Computed values

We ran LDA on GaIn3N4 (space group No. 156) and found that its V/N is 14.1 Å³ per atom.
We ran PBEsol on Ba2SrSn3O9 (space group P4/mmm) (+3% biaxial strain in the (001) plane) and found that its V/N is 14.4 Å³ per atom.